At the r2SCAN + T-matrix and Boltzmann transport level, a Be-for-C substitution (Be_C) in 3C-SiC (neutral, 2 unpaired electrons, 1e20 defects/cm³) (remark: this method missed its lab check; leaves out scattering by the defect's spin or reorientation) shows a mean phonon-defect scattering rate (2 THz) of 1.6 ns⁻¹, a mean phonon-defect scattering rate (3 THz) of 13 ns⁻¹, a mean phonon-defect scattering rate (4 THz) of 100 ns⁻¹, a mean phonon-defect scattering rate (6 THz) of 240 ns⁻¹, a mean phonon-defect scattering rate (8 THz) of 200 ns⁻¹ and a mean phonon-defect scattering rate (12 THz) of 120 ns⁻¹.
According to PBEsol (partly with r2SCAN force constants) + T-matrix and Boltzmann transport, Ca on Ga's site in beta-Ga2O3 (space group C2/m) (octahedral Ga site, charge -1, no free-carrier scattering, 1e20 defects/cm³) (remark: the same calculation in r2SCAN missed its lab check on dopants that give free carriers; the defect's scattering is probably a little low; the longest shear waves are probably too slow) has a mean phonon-defect scattering rate (1 THz) of 0.30 ns⁻¹.